Calculated properties

In2GaAl2P5 [Cm] | BLYP (remark: doubtful: it includes the strain energy of another functional's geometry) | mixing enthalpy with respect to Cm Ga3Al2P5 and Cm In3Al2P5: 11.13 meV/atom